Computed values

Formula & System & Theory & Remark & Result \\
\hline
reaction Rh(O$_2$CH)(g) → Rh(g) + O$_2$CH(g) & - & ωB97M-V//ωB97X-D3(BJ) & not checked against measurements; a ground state's spin is unsure; an atom's spin-orbit lowering may be too small & D_0 3.95 eV \\
(101) surface of α-cristobalite SiO$_2$ with 4.9 NH$_2$ groups per nm² & loss peak (mostly the antisymmetric N-H stretch of weakly hydrogen-bonded NH2 bonded to Si; the lower in wavenumber of 2 such) in the infrared difference spectrum (after less before, reacting groups only, field normal to the surface, 20 cm-1 line width) of the step N-H* + HfCl4 → N-HfCl3* + HCl, 1.6 nm² cell & r2SCAN+rVV10 & such values missed their lab check in r2SCAN+rVV10; one of several forms of this termination; the product may have lower forms & harmonic vibrational wavenumber ν̃ 3575 cm⁻¹ \\